Calculated properties

Formula	Symmetry	Case	Theory	Result	expt.
KFeCl3	Pnma	(001) surface, 21.3 Å film	PBEsol	net spin moment 0.8 μB per atom	-
Y2TeO6	R-3	(10-11) surface, 14.7 Å film	HSE06@PBE	E$_{vac}$ − E$_{VBM}$ 7.3 eV	-
AlN	Fm-3m	C substituting for N, 1 in 16	PBEsol	calculated width of the largest electronic gap close to E$_F$ 3.991 eV; calculated HOMO-LUMO energy gap ΔE$_{HL}$ 0.000 eV	undoped AlN (wurtzite, P63mc): band gap = 6.1 eV (0 K)
Ga$_3$AlSbAs$_3$	R3m, rhombohedral	-	r²SCAN	conduction-band effective mass 0.06 m0	-
HYO$_2$	Pmn2$_1$, orthorhombic	-	GW (G₀W₀@PBE)	calculated energy band gap 6.5 eV	-
MoZrSi	Fmmm, orthorhombic	(110) slab, 4.4 Å thick film	PBE	work function φ 3.8 eV	-
HfZrCoNi3Si4	P2	-	SevenNet-l3i5 (machine-learned potential)	bulk modulus B 192 GPa	-
SiC	P6$_3$/mmc, hexagonal	(10$\bar{1}$0) slab, 7.5 Å thick film	PBEsol	work function φ 6.1 eV	SiC (phase not stated): work function = 3.5 eV (apparent (Richardson) work function, thermionic emission)
Zr2Si3Ge5	I-4m2	-	r²SCAN	average DOS within approximately ±0.4 eV of the Fermi level 0.324 states/eV per atom	-
GaBiO$_3$	R32, rhombohedral	-	PBEsol	hole effective mass m$_h$* harmonically averaged over directions 1.141 m0; highest zone-center phonon frequency of the computed cell 565.2 cm⁻¹	-
AlPd$_2$	Pnma, orthorhombic	-	PBE	ΔE$_f$ -0.8 eV per atom	-
1T-CrTe$_2$	-	free-standing 2D crystal, number of layers: 2	r2SCAN+rVV10	work function φ 5.4 eV	-